Calculated properties

* Be$_{2}$B$_{2}$O$_{5}$ (Cmc2$_{1}$), temperature: 300: DFT (r2SCAN) highest principal lattice thermal conductivity (LTC) at room temperature from an r2SCAN phonon BTE calculation 87.53 W/m·K, r2SCAN-BTE orientationally averaged lattice thermal conductivity at room temperature in the isotopically pure limit 65.60 W/m·K, τ$_{4ph}$⁻¹/τ$_{tot}$⁻¹ for heat-carrying modes (r2SCAN-BTE, T = 300 K) 2.3 %, phonon mean free path at which the normalized cumulative κ$_{L}$ reaches 0.5 (BTE with r2SCAN, T = 300 K) 132.9 nm, lattice contribution to the thermal conductivity along a at room temperature (Boltzmann transport, r2SCAN functional) 45.00 W/m·K, lattice thermal conductivity along the b axis at room temperature (BTE, r2SCAN) 61.86 W/m·K
* stannite-type GaZn$_{2}$CuS$_{4}$, temperature: 300: DFT (r2SCAN) highest principal lattice thermal conductivity (LTC) at room temperature from an r2SCAN phonon BTE calculation 16.61 W/m·K, r2SCAN-BTE orientationally averaged lattice thermal conductivity at room temperature in the isotopically pure limit 16.30 W/m·K, τ$_{4ph}$⁻¹/τ$_{tot}$⁻¹ for heat-carrying modes (r2SCAN-BTE, T = 300 K) 14.7 %, phonon mean free path at which the normalized cumulative κ$_{L}$ reaches 0.5 (BTE with r2SCAN, T = 300 K) 306.0 nm, lattice contribution to the thermal conductivity along a at room temperature (Boltzmann transport, r2SCAN functional) 15.79 W/m·K, lattice thermal conductivity along the b axis at room temperature (BTE, r2SCAN) 15.79 W/m·K
* Zn$_{2}$MgAs$_{2}$ (I4$_{1}$/acd), temperature: 300: r²SCAN+rVV10 highest principal lattice thermal conductivity (LTC) at room temperature from an r2SCAN phonon BTE calculation 1.79 W/m·K, r2SCAN-BTE orientationally averaged lattice thermal conductivity at room temperature in the isotopically pure limit 1.70 W/m·K, τ$_{4ph}$⁻¹/τ$_{tot}$⁻¹ for heat-carrying modes (r2SCAN-BTE, T = 300 K) 8.5 %, phonon mean free path at which the normalized cumulative κ$_{L}$ reaches 0.5 (BTE with r2SCAN, T = 300 K) 67.7 nm, lattice contribution to the thermal conductivity along a at room temperature (Boltzmann transport, r2SCAN functional) 1.79 W/m·K, lattice thermal conductivity along the b axis at room temperature (BTE, r2SCAN) 1.79 W/m·K
* ScAsTe (Pnma): DFT (r2SCAN) highest principal lattice thermal conductivity (LTC) at room temperature from an r2SCAN phonon BTE calculation 5.76 W/m·K
* AgBe2AlO4 (R-3m), temperature: 300: DFT (r2SCAN) highest principal lattice thermal conductivity (LTC) at room temperature from an r2SCAN phonon BTE calculation 85.32 W/m·K, r2SCAN-BTE orientationally averaged lattice thermal conductivity at room temperature in the isotopically pure limit 67.26 W/m·K, τ$_{4ph}$⁻¹/τ$_{tot}$⁻¹ for heat-carrying modes (r2SCAN-BTE, T = 300 K) 7.0 %, phonon mean free path at which the normalized cumulative κ$_{L}$ reaches 0.5 (BTE with r2SCAN, T = 300 K) 41.1 nm, lattice contribution to the thermal conductivity along a at room temperature (Boltzmann transport, r2SCAN functional) 85.32 W/m·K, lattice thermal conductivity along the b axis at room temperature (BTE, r2SCAN) 85.32 W/m·K
* GeS (Cmc21), temperature: 300: r²SCAN+D4 highest principal lattice thermal conductivity (LTC) at room temperature from an r2SCAN phonon BTE calculation 12.25 W/m·K, r2SCAN-BTE orientationally averaged lattice thermal conductivity at room temperature in the isotopically pure limit 6.93 W/m·K, τ$_{4ph}$⁻¹/τ$_{tot}$⁻¹ for heat-carrying modes (r2SCAN-BTE, T = 300 K) 5.9 %, phonon mean free path at which the normalized cumulative κ$_{L}$ reaches 0.5 (BTE with r2SCAN, T = 300 K) 29.9 nm, lattice contribution to the thermal conductivity along a at room temperature (Boltzmann transport, r2SCAN functional) 12.25 W/m·K, lattice thermal conductivity along the b axis at room temperature (BTE, r2SCAN) 2.28 W/m·K; vs experiment: GeS (Pnma): thermal conductivity = 2 W/(m K) (single crystal, 298 K, approximate)
* Ta$_{2}$Zn$_{4}$O$_{9}$ (P$\bar{3}$c1): DFT (r2SCAN) highest principal lattice thermal conductivity (LTC) at room temperature from an r2SCAN phonon BTE calculation 3.10 W/m·K
* 3R-copper indium oxide, temperature: 300: DFT (r2SCAN) highest principal lattice thermal conductivity (LTC) at room temperature from an r2SCAN phonon BTE calculation 37.04 W/m·K, r2SCAN-BTE orientationally averaged lattice thermal conductivity at room temperature in the isotopically pure limit 30.79 W/m·K, τ$_{4ph}$⁻¹/τ$_{tot}$⁻¹ for heat-carrying modes (r2SCAN-BTE, T = 300 K) 9.7 %, phonon mean free path at which the normalized cumulative κ$_{L}$ reaches 0.5 (BTE with r2SCAN, T = 300 K) 150.5 nm, lattice contribution to the thermal conductivity along a at room temperature (Boltzmann transport, r2SCAN functional) 26.53 W/m·K, lattice thermal conductivity along the b axis at room temperature (BTE, r2SCAN) 26.53 W/m·K
* Lu2Y2C3 (I213), temperature: 300: DFT (r2SCAN) highest principal lattice thermal conductivity (LTC) at room temperature from an r2SCAN phonon BTE calculation 3.24 W/m·K, r2SCAN-BTE orientationally averaged lattice thermal conductivity at room temperature in the isotopically pure limit 3.26 W/m·K, τ$_{4ph}$⁻¹/τ$_{tot}$⁻¹ for heat-carrying modes (r2SCAN-BTE, T = 300 K) 12.0 %, phonon mean free path at which the normalized cumulative κ$_{L}$ reaches 0.5 (BTE with r2SCAN, T = 300 K) 10.9 nm, lattice contribution to the thermal conductivity along a at room temperature (Boltzmann transport, r2SCAN functional) 3.24 W/m·K, lattice thermal conductivity along the b axis at room temperature (BTE, r2SCAN) 3.24 W/m·K
* Ga$_{2}$In$_{2}$AuAg$_{3}$Te$_{8}$ (P$\bar{4}$), temperature: 300: r²SCAN+rVV10 highest principal lattice thermal conductivity (LTC) at room temperature from an r2SCAN phonon BTE calculation 0.55 W/m·K, r2SCAN-BTE orientationally averaged lattice thermal conductivity at room temperature in the isotopically pure limit 0.51 W/m·K, τ$_{4ph}$⁻¹/τ$_{tot}$⁻¹ for heat-carrying modes (r2SCAN-BTE, T = 300 K) 29.0 %, phonon mean free path at which the normalized cumulative κ$_{L}$ reaches 0.5 (BTE with r2SCAN, T = 300 K) 6.4 nm, lattice contribution to the thermal conductivity along a at room temperature (Boltzmann transport, r2SCAN functional) 0.55 W/m·K, lattice thermal conductivity along the b axis at room temperature (BTE, r2SCAN) 0.55 W/m·K
* AlCsSb$_{4}$ (Pnma), temperature: 300: r²SCAN+rVV10 highest principal lattice thermal conductivity (LTC) at room temperature from an r2SCAN phonon BTE calculation 3.24 W/m·K, r2SCAN-BTE orientationally averaged lattice thermal conductivity at room temperature in the isotopically pure limit 1.60 W/m·K, τ$_{4ph}$⁻¹/τ$_{tot}$⁻¹ for heat-carrying modes (r2SCAN-BTE, T = 300 K) 13.2 %, phonon mean free path at which the normalized cumulative κ$_{L}$ reaches 0.5 (BTE with r2SCAN, T = 300 K) 18.2 nm, lattice contribution to the thermal conductivity along a at room temperature (Boltzmann transport, r2SCAN functional) 0.80 W/m·K, lattice thermal conductivity along the b axis at room temperature (BTE, r2SCAN) 3.24 W/m·K
* MgAg$_{2}$SiTe$_{4}$ (I$\bar{4}$2m), temperature: 300: r²SCAN+rVV10 highest principal lattice thermal conductivity (LTC) at room temperature from an r2SCAN phonon BTE calculation 1.09 W/m·K, r2SCAN-BTE orientationally averaged lattice thermal conductivity at room temperature in the isotopically pure limit 0.98 W/m·K, τ$_{4ph}$⁻¹/τ$_{tot}$⁻¹ for heat-carrying modes (r2SCAN-BTE, T = 300 K) 28.1 %, phonon mean free path at which the normalized cumulative κ$_{L}$ reaches 0.5 (BTE with r2SCAN, T = 300 K) 10.8 nm, lattice contribution to the thermal conductivity along a at room temperature (Boltzmann transport, r2SCAN functional) 1.09 W/m·K, lattice thermal conductivity along the b axis at room temperature (BTE, r2SCAN) 1.09 W/m·K
* MgHgTe2 (I-42d), temperature: 300: r²SCAN+rVV10 highest principal lattice thermal conductivity (LTC) at room temperature from an r2SCAN phonon BTE calculation 0.73 W/m·K, r2SCAN-BTE orientationally averaged lattice thermal conductivity at room temperature in the isotopically pure limit 0.71 W/m·K, τ$_{4ph}$⁻¹/τ$_{tot}$⁻¹ for heat-carrying modes (r2SCAN-BTE, T = 300 K) 33.0 %, phonon mean free path at which the normalized cumulative κ$_{L}$ reaches 0.5 (BTE with r2SCAN, T = 300 K) 29.9 nm, lattice contribution to the thermal conductivity along a at room temperature (Boltzmann transport, r2SCAN functional) 0.69 W/m·K, lattice thermal conductivity along the b axis at room temperature (BTE, r2SCAN) 0.69 W/m·K
* Au3ScO6 (P-1), temperature: 300: DFT (r2SCAN) highest principal lattice thermal conductivity (LTC) at room temperature from an r2SCAN phonon BTE calculation 15.44 W/m·K, r2SCAN-BTE orientationally averaged lattice thermal conductivity at room temperature in the isotopically pure limit 10.34 W/m·K, τ$_{4ph}$⁻¹/τ$_{tot}$⁻¹ for heat-carrying modes (r2SCAN-BTE, T = 300 K) 10.5 %, phonon mean free path at which the normalized cumulative κ$_{L}$ reaches 0.5 (BTE with r2SCAN, T = 300 K) 37.8 nm, lattice contribution to the thermal conductivity along a at room temperature (Boltzmann transport, r2SCAN functional) 8.28 W/m·K, lattice thermal conductivity along the b axis at room temperature (BTE, r2SCAN) 11.90 W/m·K
* Pt$_{3}$MnO$_{8}$ (R$\bar{3}$m), temperature: 300: DFT (r2SCAN) (remark: without scattering by spins) highest principal lattice thermal conductivity (LTC) at room temperature from an r2SCAN phonon BTE calculation 85.40 W/m·K, r2SCAN-BTE orientationally averaged lattice thermal conductivity at room temperature in the isotopically pure limit 77.77 W/m·K, lattice contribution to the thermal conductivity along a at room temperature (Boltzmann transport, r2SCAN functional) 85.40 W/m·K, lattice thermal conductivity along the b axis at room temperature (BTE, r2SCAN) 85.40 W/m·K, c-axis lattice thermal conductivity at room temperature from the Boltzmann transport equation with r2SCAN 56.87 W/m·K
* Ru2Se3S (R-3), temperature: 300: r²SCAN+rVV10 highest principal lattice thermal conductivity (LTC) at room temperature from an r2SCAN phonon BTE calculation 16.01 W/m·K, r2SCAN-BTE orientationally averaged lattice thermal conductivity at room temperature in the isotopically pure limit 14.73 W/m·K, τ$_{4ph}$⁻¹/τ$_{tot}$⁻¹ for heat-carrying modes (r2SCAN-BTE, T = 300 K) 3.6 %, phonon mean free path at which the normalized cumulative κ$_{L}$ reaches 0.5 (BTE with r2SCAN, T = 300 K) 57.7 nm, lattice contribution to the thermal conductivity along a at room temperature (Boltzmann transport, r2SCAN functional) 12.61 W/m·K, lattice thermal conductivity along the b axis at room temperature (BTE, r2SCAN) 12.61 W/m·K